- IrNiScSi3 (I4/mmm): r²SCAN optical dielectric constant (real part, 633 nm) 5.0, imaginary dielectric function ε2(633 nm) 16
- CaSi2 (P4332): r²SCAN optical dielectric constant (real part, 633 nm) 17, imaginary dielectric function ε2(633 nm) 23